Computed values

Compound & System & Method & Remark & Result \\
\hline
F overlayer of adatoms on Si-terminated CoSi$_{2}$(111) & surface cell area 1.12 nm² & optB88-vdW//rev-vdW-DF2 & not checked against measurements; the surface itself rearranges & mean formation energy per adsorbate (13.5 per nm², against F2(g)) -3.85 eV \\
amorphous TiO2 & one He atom, at one cell's lowest site, centred 2.35 Å from the nearest atom of the undisturbed glass, closest contact He to O 2.41 Å & rev-vdW-DF2 on r²SCAN+rVV10 geometries & not checked against measurements; a learned potential made the glass & solution energy (from the free gas, negative if bound) 0.16 eV \\
*MoO$_{2}$(NH)Cl → *MoO$_{2}$(HCl)N on β-Mo$_{2}$N(001) (Mo/N termination) & - & RPBE//rev-vdW-DF2 & this method puts whole depositions too far uphill; the program warned about an electronic state & reaction energy (each species adsorbed separately) 1.94 eV \\
pseudomorphic Al0.25Ga0.75N on GaN(0001) & Al atom (bonded to 4 N at 1.89 to 1.91 Å; 3.4 Å from the defect's centre; 4.2 Å into the Al0.25Ga0.75N from the interface at the Ga face (0001) of GaN) at interstitial H (charge +1; 5.4 Å into the Al0.25Ga0.75N from the interface at the Ga face (0001) of GaN) in a stack & PBEsol ΔSCF on HSE06 geometries & atoms' shifts narrowly missed their lab check; one small model of the interface; the alloy is an ordered stand-in; the frozen core made Al's shifts 12% off in test molecules & core-level Al 2p binding-energy shift (relative to the mean line inside the Al0.25Ga0.75N without the defect) 0.37 eV; initial-state part of the Al 2p shift (relative to the mean line inside the Al0.25Ga0.75N without the defect) 0.37 eV; final-state (screening) part of the Al 2p shift (relative to the mean line inside the Al0.25Ga0.75N without the defect) 0.00 eV \\
the reaction C2H4* → 2 CH2* on Mo(321) & - & harmonic transition-state theory on optB88-vdW//rev-vdW-DF2 & the same calculation in rev-vdW-DF2 missed its lab check on barriers & log10 of the forward rate constant in s⁻¹ (200 °C) 6.2; log10 of the forward rate constant in s⁻¹ (300 °C) 7.6; log10 of the forward rate constant in s⁻¹ (400 °C) 8.6; log10 of the backward rate constant in s⁻¹ (300 °C, per site at unit coverages) 5.8; log10 of the reaction probability per collision from the gas (300 °C) 0.0 \\
β-Si$_{3}$N$_{4}$(0001) surface terminated with 6.0 NH$_{2}$ and 6.0 NH per nm² & band of the symmetric N-H stretch of weakly hydrogen-bonded NH2 bonded to Si (one mode per cell) at the reacting site after the step N-H* + SiH3(NiPr2) → N-SiH3* + HNiPr2, cell area 1.5 nm² & DFT-PBEsol & such values missed their lab check in r2SCAN+rVV10; the product may have lower forms & harmonic wavenumber 3370 cm-1 \\
polar orthorhombic (Pca21) Hf$_{0.5}$Zr$_{0.5}$O$_{2}$ with Al on 6.25% of the cation sites and compensating vacancies on 1.56% of the O sites & (111) layer under equibiaxial strain of -1%, one Hf$_{15}$Zr$_{15}$Al$_{2}$O$_{63}$ special quasi-random cell, domain-wall-free switching through Pbcm with oxygen displaced across the cation layers & HSE06 on r²SCAN+rVV10 geometries & - & calculated band gap (at the transition state) 4.89 eV \\
Y-doped m-Hf$_{0.5}$Zr$_{0.5}$O$_{2}$ (P21/c), 6.25 cat% Y, with 1.56% compensating O vacancies & lattice-matched to the polar phase's (001) plane under +3% biaxial strain, own minimum-energy orientation, cation disorder from a single Hf$_{15}$Zr$_{15}$Y$_{2}$O$_{63}$ SQS & DFT (LDA) & not checked against measurements & shortest edge of the pseudocubic cell 5.077 Å; middle edge of the pseudocubic cell 5.163 Å; longest edge of the pseudocubic cell 5.363 Å \\